Computed values

- 4H-SiC, Cl-H pair (Cl(C)–H(i)), 4H polytype, charge +1, C1 symmetry, local vibrational mode: the 2nd highest of 3, a bend or wag of H across its bond to Si: r2SCAN isotope shift of the harmonic wavenumber (D in place of the defect's H) -360.6 cm-1, harmonic H/D wavenumber ratio (D in place of the defect's H) 1.347
- m-HfO2, C-Mg pair (C(O)–Mg(Hf)), charge +2, at a 3-fold site of O, C1 symmetry, local vibrational mode: the 2nd highest of 3, mainly a stretch of O-C: r2SCAN (remark: its lab check passed, but had no case like this) isotope shift of the harmonic wavenumber (¹³C in place of ¹²C at the defect's C) -25.7 cm-1, isotope shift of the harmonic wavenumber (¹⁸O in place of ¹⁶O at an O 1.33 Å from the defect's C) -20.3 cm-1
- GaN, B-Zn pair (B(Ga)–Zn(Ga)), charge -1, C1 symmetry, local vibrational mode: the 5th highest of 8, mainly a stretch of N-B, in a phonon gap: r2SCAN (remark: its lab check passed, but had no case like this) isotope shift of the harmonic wavenumber (¹⁰B in place of ¹¹B at the defect's B) 7.2 cm-1, isotope shift of the harmonic wavenumber (¹⁵N in place of ¹⁴N at an N 1.70 Å from the defect's B) -6.6 cm-1
- Si, substitutional C, charge 0, Td symmetry, local vibrational mode: the only one, 3-fold degenerate: r2SCAN isotope shift of the harmonic wavenumber (¹³C in place of ¹²C at the defect's C) -18.5 cm-1